Crystal & System & Functional & Remark & Result \\
\hline
InGaZnO4 (amorphous) & In atom (bonded to 5 O; 3.44 Å from the defect) at an O vacancy holding one H (charge +1; as H on metal; the missing O was bonded to 1 In, 1 Ga and 1 Zn; nearest metals Ga at 2.0 Å, Zn at 2.0 Å, In at 2.5 Å, Zn at 3.2 Å and In at 3.4 Å) & HSE06 on r2SCAN geometries & such values missed their lab check, which had only other elements; a learned potential made the glass & ¹¹⁵In nuclear quadrupole coupling constant (C_Q) 233 MHz \\
ZrO2:Ca (Pca2₁, 3.12% cation-site substitution, 1.56% of O sites vacant for charge balance) & (001) film at 0% biaxial strain, one quasi-random Zr31CaO63 cell, uniform polarization reversal through the tetragonal structure & DFT-LDA & not checked against measurements & ferroelectric switching barrier 29.5 meV per formula unit; relative energy of the reversed state (initial state = 0, dopants not redistributed) 13.2 meV per formula unit; Ps = ΔP/2 along the c axis 51.0 μC/cm² \\
SiH on CO-precovered Rh(111) (7.9 CO/nm²) & 1.01 nm² cell & optB88-vdW//rev-vdW-DF2 & the same calculation in rev-vdW-DF2 missed its lab check on clean surfaces & E_f (vs. SiH4(g), H2(g)) -1.33 eV; change in adsorbate binding energy from the clean surface (positive = weakened, negative = strengthened) 0.40 eV \\
GaAs & pair made of a gallium vacancy defect and an arsenic vacancy defect (Vac_Ga–Vac_As), charge -1, spin 1/2, about Cs symmetry, nucleus: As with 4 Ga at 2.45 to 2.47 Å, 2.47 Å from the atom with the most spin & HSE & this charge is never the stable one; the isotropic part lacks core polarization; in a test radical the isotropic part was over 25% off the all-electron value & isotropic hyperfine coupling to arsenic-75 71.0 MHz; ⁷⁵As dipolar hyperfine coupling A_dip (A∥ = A_iso + 2A_dip) 17.2 MHz \\
free-standing (0001) film of 4 cation layers cut from layered hexagonal (P63/mmc) ZnO & indexed on a 3.4 × 3.4 × 4.4 Å cell, bare & r2SCAN+rVV10 & not checked against measurements & in-plane surface stress τ in the direction of the 3.42 Å cell vector (positive in tension) 2.93 N/m; surface stress component perpendicular to the 3.42 Å axis (positive in tension) 2.93 N/m; magnitude of the shear component of the surface stress along the 3.42 Å axis 0.01 N/m \\
process e⁻ + SeO(OH)2 → SeO(OH)⁻ + OH (DEA, gas phase) & - & ωB97M-V//ωB97X-D3(BJ) & not checked against measurements & thermodynamic threshold (T = 0 K) 1.41 eV \\
amorphous oxide of In and Ga in the atomic ratio 1:2 & O atom (neighbours Ga at 1.83 Å (which has 4 O), Ga at 1.89 Å (3 O), Ga at 1.92 Å (5 O); 3.07 Å from the defect) at an O vacancy (charge +1; the missing O was bonded to 1 In and 3 Ga; nearest metals Ga at 1.8 Å, Ga at 1.8 Å, Ga at 2.3 Å, In at 2.8 Å and Ga at 3.1 Å) & r²SCAN & a learned potential made the glass; this form is never the stable one in HSE06 & s-orbital spin population in the atom's PAW sphere 0.005 electrons; p-electron spin moment of the atom within its PAW sphere 0.042 electrons \\
cleavage of the Ga–P bond by HF in water for the Ga(OH)2(H2O)-PH2 cluster model of GaP & 1 further explicit water, etchant at 1 mol/L, a path on which the metal first binds the new group & DLPNO-CCSD(T)/CBS//B3LYP-D4 plus ωB97M-V/SMD solvation & this method missed its lab check; includes the metal's uptake of water; the metal may hold too few waters & Gibbs free energy of the reactant complex relative to the separated reactants at 25 °C 2.6 kJ/mol; Gibbs energy change at 25 °C on going from the separated reactants to transition state 1 (Ga-F formation accompanied by 2 H transfers) 39.6 kJ/mol; G_rel of the 1st intermediate (intact bond, new metal-bound group other than H2O, T = 25 °C, referenced to separated reactants) -19.7 kJ/mol; Gibbs free energy of TS2 (3 H transfers) relative to the separated reactants at 25 °C 51.6 kJ/mol; Gibbs energy of the 2nd intermediate with respect to the infinitely separated reactants at 25 °C (bond retained, new group other than water coordinated to the metal) 1.1 kJ/mol; relative Gibbs energy of the post-reaction complex (25 °C, separated reactants as zero) -15.5 kJ/mol \\